DFT results

orthorhombic TaWMo2Ru2Pt2 in Cmmm was studied in OFR2 (remark: doubtful: it includes the strain energy of another functional's geometry), where its alloy formation enthalpy from the Pmmm parent compounds WMoRuPt and TaMoRuPt equals -2.648 meV/atom.